Computed values

- AlRu in Pm-3m, Ru randomly substituted for Al, concentration 12% on the aluminum sublattice, 6.1 per 100 sites overall: DFT-PBEsol density 8.58 g/cm³, volume change from the perfect crystal with as many sites (uncertain by 0.5 points or more) 0.6 %
- wurtzite-structure AlN containing 8.33 at.% magnesium and 8.33 at.% hafnium relative to total cations, stress-free, Al₄₀Mg₄Hf₄N₄₈ SQS supercell, one configuration: r2SCAN+rVV10 density 4.073 g/cm³, effective polar phonon frequency (perpendicular to c) 644 cm-1, effective polar phonon frequency (along c) 551 cm-1
- solid C9H27ClGe4 (SMILES [CH3][Ge]([CH3])([CH3])[Ge]([Cl])([Ge]([CH3])([CH3])[CH3])[Ge]([CH3])([CH3])[CH3]), molecular crystal, space group Pa-3, 8 formula units per primitive cell, hypothetical packing copied from the Si analogue: rev-vdW-DF2 density 1.667 g/cm³, lattice constant 15.433 Å
- tetragonal (P42/nmc) ZrO₂:Y with Y at a cation-site fraction of 6.25% and compensating V_O at an O-site fraction of 1.56%, +2% biaxial strain relative to the polar phase's (111) plane, lowest-energy orientation for this phase, one Zr₃₀Y₂O₆₃ SQS cell: r2SCAN+rVV10 (remark: the tetragonal cell is distorted, and is tetragonal only on average) density 5.901 g/cm³, effective polar phonon frequency 234 cm-1
- monoclinic (P21/c) ZrO2 with Te on 6.25% of the cation sites, stress-free, one quasi-random Zr30Te2O64 cell: r2SCAN+rVV10 density 5.872 g/cm³, effective polar phonon frequency 341 cm-1
- solid W(iPr-guan)(C3H7N)Cl3 (C3H7N has SMILES CC(C)[N-2]), molecular crystal, space group P-1, 2 formula units per primitive cell, an ordered model of a disordered crystal: rev-vdW-DF2 density 1.822 g/cm³
- solid Zn2(C10H24N3O)2(Me)2 (C10H24N3O has SMILES CN(C)CC([O-])(CN(C)C)CN(C)C), P21/c molecular crystal with 2 formula units in the primitive unit cell: rev-vdW-DF2 density 1.320 g/cm³, lattice constant along the unique axis 13.663 Å, lowest optical phonon wavenumber at Γ 33 cm-1
- amorphous-phase Ta₃₆Si₁₄N₅₀, spin-degenerate calculation: RPBE on rescaled r2SCAN cells (remark: not checked against measurements; a learned potential made the glass) density 9.91 g/cm³
- polar orthorhombic (Pca21) Hf0.5Zr0.5O2, (101) film at 0% biaxial strain, one quasi-random Hf16Zr16O64 cell: r2SCAN+rVV10 density 8.274 g/cm³, effective polar phonon frequency 310 cm-1
- (Al, Ta)-codoped t-HfO₂ (P42/nmc) with dopants on 12.5% and 12.5% of cation sites, respectively, stress-free, Hf₂₄Al₄Ta₄O₆₄ SQS supercell, one configuration: r2SCAN+rVV10 (remark: the tetragonal cell is distorted, and is tetragonal only on average) density 9.722 g/cm³, effective polar phonon frequency 279 cm-1
- solid Ti(C5H4Me)2Cl2, molecular crystal, space group Pnma, 4 formula units per primitive cell, hypothetical packing copied from the Hf analogue: rev-vdW-DF2 density 1.591 g/cm³, shortest lattice constant 6.425 Å, middle lattice constant 12.087 Å, longest lattice constant 14.894 Å
- tetragonal (P42/nmc) Hf₀.₅Zr₀.₅O₂ doped with 12.5 at.% Ce (cation basis), +2% biaxial strain relative to the polar phase's (111) plane, lowest-energy orientation for this phase, one Hf₁₄Zr₁₄Ce₄O₆₄ SQS cell: r2SCAN+rVV10 (remark: the tetragonal cell is distorted, and is tetragonal only on average) density 7.998 g/cm³, effective polar phonon frequency 249 cm-1
- tetragonal (P42/nmc) Hf₀.₅Zr₀.₅O₂:Be with Be at a cation-site fraction of 3.12% and compensating V_O at an O-site fraction of 1.56%, +2% biaxial strain relative to the polar phase's (111) plane, lowest-energy orientation for this phase, one Zr₁₆Hf₁₅BeO₆₃ SQS cell: r2SCAN+rVV10 (remark: the tetragonal cell is distorted, and is tetragonal only on average) density 7.926 g/cm³, effective polar phonon frequency 267 cm-1
- Gd-Nb co-doped m-HfO₂ (P21/c), 6.25 cat% Gd and 6.25 cat% Nb, stress-free, Hf₂₈Gd₂Nb₂O₆₄ SQS supercell, one configuration: r2SCAN+rVV10 density 9.801 g/cm³, effective polar phonon frequency 337 cm-1
- polar Pca2₁ phase of HfO₂ with 12.5 cat.% Gd and compensating vacancies on 3.12% of O sites, (001) film, -2% biaxial strain, one Hf₂₈Gd₄O₆₂ SQS: r2SCAN+rVV10 density 10.355 g/cm³, effective polar phonon frequency 305 cm-1
- bulk solid Nb₂Cl₁₀, C2/m molecular crystal with 3 formula units in the primitive unit cell: rev-vdW-DF2 density 2.849 g/cm³, lattice constant along the unique axis 17.777 Å, lowest optical phonon wavenumber at Γ 28 cm-1